Q: What does BEEF-vdW give for Pb<sub>5</sub>Se<sub>4</sub>Te(110) [I4/mmm, no. 139] (t<sub>film</sub> = 12.4 Å)?
A: The electron affinity is 3.64 eV.

Task: estimate the mBEEF result for K<sub>3</sub>OBr(100) [P4/mbm, no. 127] (t<sub>film</sub> = 14.5 Å).
Answer: electron affinity 0.96 eV